Simulation summary

According to PBEsol, SrScAs in P4/nmm has a lowest zone-center optical phonon frequency (negative if imaginary) of 77.31 1/cm.
At the LDA level, RbMgSb in P4/nmm (P = 1.5 GPa) shows a lowest zone-center optical phonon frequency (negative if imaginary) of 65.99 1/cm.
According to PBEsol, ordered In0.8Ga0.2As0.8Sb0.2 in I-4m2 (+1.5% biaxial strain parallel to (001)) has a lowest zone-center optical phonon frequency (negative if imaginary) of 35.11 1/cm.
At the HISS level, LaRh2Si2N in I4/mmm (+3% biaxial strain parallel to (100)) shows a lowest zone-center optical phonon frequency (negative if imaginary) of 101.0 1/cm.